First-principles data

Ga7AlSb8 (space group F-43m), H in an interstitial position (H_i) by HSE06 -> transition level above valence band (+1/-1) 0.47 eV, transition level below conduction band (+1/-1) 0.46 eV
Y3CuGeS7 (space group P63), Ge on Y's site by HSE06 -> transition level above valence band (0/-1) 0.53 eV, transition level below conduction band (0/-1) 2.33 eV
fergusonite holmium tantalate (space group C2/c), interstitial Ta (Ta_i) by r2SCAN with HSE06 band edges (remark: 4f levels left out) -> transition level above valence band (+1/0) 4.35 eV, transition level below conduction band (+1/0) 1.36 eV, transition level above valence band (0/-1) 4.68 eV, transition level below conduction band (0/-1) 1.04 eV
high-temperature germanium disulfide, Ga on the Ge site (Ga_Ge), site 4e at 0.17 0.69 0.78 by r2SCAN+rVV10 with HSE06 band edges -> transition level above valence band (0/-1) 1.02 eV, transition level below conduction band (0/-1) 2.45 eV
InGa3N4 (space group Cm), C on the N site (C_N), site 2a at 0.69 0 0.69 by r2SCAN with HSE06 band edges (remark: further charges may be stable) -> transition level above valence band (0/-1) 0.60 eV, transition level below conduction band (0/-1) 1.58 eV
RbNaS (space group P4/nmm), interstitial S (S_i) by r2SCAN+rVV10 with HSE06 band edges -> transition level above valence band (+2/+1) 0.02 eV, transition level below conduction band (+2/+1) 3.45 eV, transition level above valence band (+1/0) 0.25 eV, transition level below conduction band (+1/0) 3.21 eV, transition level above valence band (0/-2) 3.33 eV, transition level below conduction band (0/-2) 0.13 eV
Ga5P3Se3 (space group Pmm2), Mg on the Ga site (Mg_Ga), site 2g at 0 0.34 0.01 by r2SCAN with HSE06 band edges (remark: further charges may be stable) -> transition level above valence band (0/-1) 0.54 eV, transition level below conduction band (0/-1) 1.05 eV
polar orthorhombic hafnium oxide (space group Pca2_1), pair made of F on the O site and Mg on the Hf site (F_O–Mg_Hf) by r2SCAN (remark: the host may rearrange around F_O–Mg_Hf(+1)) -> transition level above valence band (+1/-1) 0.16 eV